Calculated properties

When the ordered Al₀.₅Ga₀.₅N (1 0 0) surface (space group Pca2₁, orthorhombic) (11.0 Å thick) is calculated with HSE06@PBE, the E_vac − E_CBM is 3.23 eV. When the SbAs (112̄0) surface (space group R3m, rhombohedral) (6.1 Å thick) is calculated with AM05, the E_vac − E_CBM is 4.34 eV.